DFT results

1. hydroxylated monoclinic HfO₂(001) (bridging OH density 7.6 nm⁻²), band of the O-H stretch of hydrogen-bonded OH bonded to two Hf (4 modes per cell), A_cell = 1.1 nm²: HSE06-D3(BJ) (remark: not checked against measurements) surface-normal component of the infrared intensity per cell 23 km/mol
2. adsorbate-free Si(111)-2×2 surface with adatoms, band of the Si-Ge stretch of GeH3 bonded to Si (mixed with the motion of the slab's own bonds; 2 modes per cell) at the reacting site after the step Ge2H6(g) → GeH3* + GeH3* (at an adatom and the nearest rest atom (bare Si and bare Si)), A_cell = 1.5 nm²: PBEsol (remark: not checked against measurements; the product may have lower forms; less sure, as it couples to atoms that were held; rough, from few k-points) in-plane IR intensity per cell (x + y) 0.9 km/mol